When a neutral Ge vacancy in V2Ni9Ge in P4/mmm (48-atom cell) is calculated with PBEsol, the density of states N(E) averaged over approximately E_F ± 0.4 eV is 1.050 states/eV per atom, the total magnetic moment per cell is 0.001 Bohr magnetons and the highest spin moment of any atom is 0.000 Bohr magnetons. When Cu substituting for Pt (next to 3 Mg, 5 Pd and 4 Pt) in Mg2Pt3Pd2 in C2/m (1 in 12) is calculated with HSE06, the density of states N(E) averaged over approximately E_F ± 0.4 eV is 0.371 states/eV per atom. When Mg₃Y₂Cu₂ in Cmmm is calculated with rMS-RPBEl, the density of states N(E) averaged over approximately E_F ± 0.4 eV is 0.690 states/eV per atom. We ran PBEsol on WRu₂Ga in P4/mmm and found that its density of states N(E) averaged over approximately E_F ± 0.4 eV is 0.602 states/eV per atom.